1. CH$_{3}$CH$_{2}$CH* → CH$_{3}$CH$_{2}$C* + H* on the Si-terminated tetragonal MoSi$_{2}$(112) surface: rev-vdW-DF2 (remark: not checked against measurements) ΔE$_{rxn}$ (species adsorbed separately) -0.32 eV
2. freestanding HfO$_{2}$ membrane with (100) faces and 6 cation layers, derived from the polar oIII polymorph (Pca2_1), polar axis c, with 1 × (O replaced by 2 Cl) on each face per 25 Å² cell: r2SCAN+rVV10 (remark: not checked against measurements) layer-resolved ECoN averaged over both slab faces, cation layer 1 from the surface 5.5, layer-resolved ECoN averaged over both slab faces, cation layer 2 from the surface 6.8, layer-resolved ECoN averaged over both slab faces, cation layer 3 from the surface 6.8
3. HfN (hafnium nitride) (Fm-3m), Au diffusing by the vacancy mechanism, on N's site, paired with a vacancy of N: PBEsol on r2SCAN geometries (remark: not checked against measurements; activation energies built on it missed their lab check) 3D migration barrier 3.50 eV, E$_{saddle}$,max (solute hops) − E$_{min}$ (solute–vacancy pair) 3.42 eV
4. breaking of the Ge-Si bond in a cluster model of SiGe, GeF$_{3}$-SiH$_{3}$, on reaction with OH⁻ in the aqueous phase, 3 further explicit waters, etchant at 1 mol/L, associative path: PBE0-D3(BJ)/SMD//B3LYP-D4 (remark: this method missed its lab check; ωB97M-V's barriers for Ge and SiGe are far above those from measured etch rates) ΔG‡ at 25 °C (maximum rise in G from the reactants or any prior minimum) 147.6 kJ/mol, log₁₀(k$_{TST}$/s⁻¹) per bond (25 °C, [etchant] = 1 M) -13.1
5. the reaction cyclo[C(C(C)(CH))CHCHC(CH2)CHCH]* → cyclo[C(CC)CHCHC(CH2)CHCH]* + CH* on Ru(0001): optB88-vdW//rev-vdW-DF2 (remark: the same calculation in rev-vdW-DF2 missed its lab check) forward activation barrier from the adsorbed reactant 0.93 eV
6. clean Cu(111), AlCl3 adsorbed on a full inhibitor layer of butanethiol (bound by BuSH → C4H9S* + ½ H2; 6.1 per nm²), 1.48 nm² cell: transition-state theory on r2SCAN+rVV10 (remark: not checked against measurements; with estimated vibrations) common logarithm of k$_{des}$ in s⁻¹ for the molecularly adsorbed species leaving intact at 150 °C 12.5
7. sandwich of non-crystalline Al$_{2}$O$_{3}$ between TiN(001) slabs (oxygen content raised by 5.2 atoms per nm²), interstitial O (2.1 Å into the amorphous Al2O3 from the electrode's outer plane; nearest its centre are O at 0.0 Å, Al at 1.9 Å and Ti at 1.9 Å) in a stack: PBEsol on r2SCAN geometries (remark: atoms' shifts narrowly missed their lab check; one small model of the interface; the stack has a lower, rebuilt form; includes a wider rearrangement of the stack; atoms move off their sites) change in initial-state Al 2p binding energy caused by the defect at one atom 1.9 Å from its centre 0.23 eV, change in initial-state Ti 2p binding energy caused by the defect at one atom 1.9 Å from its centre -0.19 eV, change in initial-state Ti 2p binding energy caused by the defect at one atom 2.1 Å from its centre 0.97 eV, change in initial-state O 1s binding energy caused by the defect at one atom 2.5 Å from its centre -0.45 eV, change in initial-state O 1s binding energy caused by the defect at one atom 2.7 Å from its centre -0.04 eV, change in initial-state O 1s binding energy caused by the defect at one atom 2.9 Å from its centre 0.11 eV
8. clean Ir(111), intact adsorbed acetone, coverage 0.98 per nm²: r2SCAN on r2SCAN+rVV10 geometries work function (WF) of the surface with the adsorbed species 4.00 eV